First-principles data

## a-SiO2 with an OH site density of 4.1 sites/nm², reaction C4H11O2Si* + H2 → C4H12O2Si + H* at a full inhibitor layer of butyltrihydroxysilane (bound by Si(nBu)(OH)3 + H* → SiC4H11O2* + H2O; 2.8 per nm²), surface cell area 1.45 nm²
r2SCAN+rVV10 results
remark: one patch of a glass that a learned potential made; the slab has a lower form
d_TS(Si–H) of the bond formed in the reaction: 1.67 angstrom
d_TS(H–O) of the bond formed in the reaction: 1.09 angstrom
H-H distance at the transition state, for a bond that the reaction breaks: 1.18 angstrom
d_TS(Si–O) of the bond cleaved in the reaction: 1.97 angstrom
lower bound on the imaginary frequency of the transition state: 767 cm-1
zero-point energy correction to the transition-state energy relative to the separated reactants: 0.12 eV